DFT results

* CH3-decorated Si dangling bond with three Si back-bonds near the HfO2/Si(001) interface, 0.6 Å deep in Si, interface 1, top HfO2/Si(001) interface: HSE (remark: one site in one model; a nearby site is lower; a lower state of another sort isn't counted; the site was built around H, so may be tight; a lower structure may be missing; its depth differs with its charge; not checked against measurements) binding energy (positive if bound) relative to a free CH3 radical (Fermi level at the VBM of Si) 1.98 eV